Q: What does HSE06 on r2SCAN geometries give for an O atom (bonded to 2 In, 1 Ga and 1 Zn; 2.96 Å from the defect) at an O vacancy holding one H (charge -1; as H on metal; the missing O was bonded to 1 In, 1 Ga and 1 Zn; nearest metals Ga at 1.8 Å, Zn at 2.1 Å, In at 2.6 Å, Zn at 2.7 Å and Zn at 3.3 Å) in a-InGaZnO$_4$ (remark: such values missed their lab check; a learned potential made the glass; it may ionize in a larger cell; metals trap two of the electrons, and in HSE06 such forms are almost never as stable as charge +1; includes a lasting rearrangement of the glass)?
A: The C_Q (e²qQ/h) of ¹⁷O is 3.34 MHz.

Q: What does r2SCAN+rVV10 give for a (110) superlattice of rutile TiO2 and HfO2 (1 and 3 cation planes in turn, stress-free, space group Pm, the ideal rutile cell's axes a ≤ b) (remark: not checked against measurements; undoped rutile TiO2 comes out much too soft)?
A: The average Ti polar off-centering along a is 0.129 Å, the polar displacement parallel to b averaged over titanium sites is 0.129 Å and the mean polar off-centring of titanium along the c axis is 0.038 Å.

Task: estimate the r2SCAN-D4//ωB97X-D3(BJ) result for gaseous HfBr3⁻ (singlet, anion of: hafnium tribromide).
Answer: electronic energy difference (triplet minus singlet) 0.19 eV

Q: What does a mean-field microkinetic model on r2SCAN+rVV10//rev-vdW-DF2 (worse than guessing on published processes) give for two-step (AB) thermal ALD of Ir on single-crystal Ir(111), A = IrH(CO)$_4$, B = O$_2$ (doses: 10 Pa for 2 s then 100 Pa for 10 s, with 5 s purges) (remark: this model missed its lab check; the model has no sink for the precursor's carbon, so any that stays limits growth; self-limited growth)?
A: The net Ir GPC at 100 °C is 4.6 atoms/nm².

Task: estimate the ωB97X-D3(BJ) result for gaseous MoOCl(NH2)⁻ (doublet, anion of: amidochlorooxomolybdenum).
Answer: d(Mo–O) 1.679 Å, d(Mo–Cl) 2.356 Å, d(Mo–N) 2.001 Å, θ_Cl-Mo-N 120 °, θ_Cl-Mo-O 121 ° and θ_N-Mo-O 119 °

Q: What does r2SCAN+rVV10//rev-vdW-DF2 give for the bond scission of adsorbed CF$_2$O that gives CF$_2$* and O* on molybdenum (110) (remark: the same calculation in rev-vdW-DF2 missed its lab check)?
A: The forward activation barrier from the adsorbed reactant is 0.15 eV and the E$_{TS}$ relative to the gas-phase reactant is -1.52 eV.

Task: estimate the RPBE + transition-state theory with r2SCAN vibrations result for the Al adatom on Al-terminated L12 Al3Zr(110) (ideal cut, lowest-energy termination) (remark: the same calculation in r2SCAN missed its lab check on pure metals' adatoms).
Answer: log10 D$_{defect}$ (cm²/s) at 300 °C, ⊥ [001] -4.8, common logarithm of the surface mass-transport product δD (cm³/s) across [001] in stoichiometric material at 100 °C -19.6, common logarithm of the surface mass-transport product δD (cm³/s) across [001] in stoichiometric material at 300 °C -16.0 and common logarithm of the surface mass-transport product δD (cm³/s) across [001] in stoichiometric material at 400 °C -15.0

Q: What does PBEsol give for wurtzite GaN with Sc on 33.3% of the cation sites ((0001) film at -2% biaxial strain, one quasi-random Ga32Sc16N48 cell) (remark: not checked against measurements)?
A: The c-axis longitudinal acoustic velocity with piezoelectric stiffening is 7.33 km/s.

Task: estimate the r2SCAN result for an O atom (bonded to 4 In; 3.48 Å from the defect) at interstitial H (charge -1; as H on metal; nearest metals Zn at 1.7 Å, In at 1.8 Å, In at 3.1 Å, Zn at 3.1 Å and In at 3.3 Å) in a-In-Zn-O (cation ratio In:Zn = 1:1) (remark: such values missed their lab check; a learned potential made the glass; usually not the lowest form at this charge; includes a lasting rearrangement of the glass).
Answer: C_Q (e²qQ/h) of ¹⁷O -1.05 MHz and quadrupolar asymmetry 0.29

Task: estimate the harmonic transition-state theory on r2SCAN+rVV10//rev-vdW-DF2 result for the reaction Ti(N(CH3)2)2* → Ti(CH3NCH2)(N(CH3)2)* + H* on Al-terminated γ-TiAl(110) (remark: the same calculation in rev-vdW-DF2 missed its lab check on barriers; the barrier may be too low, as DFT didn't follow the whole path; the slab's lower magnetic state isn't used).
Answer: log₁₀(k_−1/s⁻¹), reverse step, per site with θ = 1 for each reacting adsorbate, T = 300 °C 5.5

Q: What does r2SCAN+rVV10 give for one Ne atom in Al$_2$O$_3$ (amorphous) (at one cell's bottleneck, in a ring of 5 Al and 5 O atoms, centred 1.82 Å from the nearest atom of the undisturbed glass, closest contact Ne to Al 2.01 Å, at the transition state) (remark: a learned potential made the glass)?
A: The q$_{Bader}$(Ne) is -0.08 e, the Δr$_{max}$ of the host atoms is 0.43 Å and the strain energy of the glass network is 0.76 eV.

Task: estimate the ωB97M-V//ωB97X-D3(BJ) result for the gas-phase dissociative ionization e⁻ + Ir(acac)(C4H6) → Ir(C4H6) + acac⁺ (rearranged) + 2 e⁻ (acac: acetylacetonato, ligand: butadiene) (remark: not checked against measurements).
Answer: 0 K thermochemical threshold energy 13.47 eV

Q: What does r2SCAN+rVV10 give for an unsupported (101) thin film of I41/amd anatase TiO$_2$ with a thickness of 4 metal-atom layers (in-plane lattice relaxed, with areas as cut, bare) (remark: not checked against measurements)?
A: The lower principal in-plane strain from the bulk's lattice (positive if tensile) is -1.16 %, the higher principal in-plane strain from the bulk's lattice (positive if tensile) is 0.29 % and the energy gained by relaxing the in-plane lattice is 3.8 meV per cation.

Q: What does binary-encounter-Bethe (BEB) theory on Hartree-Fock orbitals with an ωB97M-V threshold give for gaseous Zn(EtCp) (name: (ethylcyclopentadienyl)zinc) (remark: not checked against measurements)?
A: The Maxwellian EII rate coefficient at kT_e = 2 eV is 1.1e-15 m³/s, the Maxwellian EII rate coefficient at kT_e = 3 eV is 6.4e-15 m³/s, the Maxwellian EII rate coefficient at kT_e = 5 eV is 3.2e-14 m³/s and the Maxwellian EII rate coefficient at kT_e = 10 eV is 1.4e-13 m³/s.

Q: What does ωB97X-D3(BJ) give for gaseous Mn(OAc)2 (name: bis(acetato)manganese)?
A: The r(Mn-O) (center to ligand) is 2.104 Å, the smallest O–Mn–O bond angle is 63 ° and the maximum O-Mn-O angle is 137 °.

Task: estimate the CCSD(T)//ωB97X-D3(BJ) result for the gas-phase dissociation Me2C=CH2 → CH3CCH2 + CH3 (parent molecule: isobutene) (remark: not checked against measurements).
Answer: BDE(0 K) 4.20 eV